DFT results

According to HSE06 ΔSCF, a Hf atom (bonded to 6 O at 1.99 to 2.17 Å; 5.8 Å into the amorphous HfO2 from the interface) in a stack of HfO₂ film on the In-terminated InP(001) substrate (remark: atoms' shifts narrowly missed their lab check; one small model of the interface; the frozen core made Hf's shifts 21% too large in test molecules) has a ΔE_B(Hf 4f) referenced to the average line position inside the a-HfO₂ layer of -0.37 eV.
At the r2SCAN+rVV10//rev-vdW-DF2 level, Ni(CH2CCH2)Cp adsorbed on Si-terminated NiSi2(111) (remark: the same calculation in rev-vdW-DF2 missed its lab check) shows a formation energy (reference species: Ni(s), CH₄(g), H₂(g)) of 8.87 eV.
At the optB88-vdW//rev-vdW-DF2 level, AlBrCl3 adsorbed on Al-terminated Al3Ti(110) (remark: the same calculation in rev-vdW-DF2 missed its lab check; some starts fell apart, so it may be short-lived) shows a formation energy referenced to solid Al and gas-phase HBr, HCl and H₂ of -6.29 eV.
At the r2SCAN+rVV10 level, one Ag atom on free-standing monolayer 1H-WSe2 with two Se vacancies, one in each face and as close as they can be (remark: this method missed its lab check) shows an E_b at the lowest-energy site, relative to the free atom (positive = bound) of 2.24 eV, a relative energy of the permeation transition state (reference: isolated atom) of 0.97 eV, a lowest-energy-site energy with respect to bulk silver of 0.93 eV, a saddle-point energy for Ag permeation through the sheet, relative to bulk Ag of 4.13 eV, a most favourable site energy, adatom on the perfect sheet taken as zero of -1.53 eV and an energy of the penetration transition state referenced to the adatom on the pristine sheet of 1.67 eV.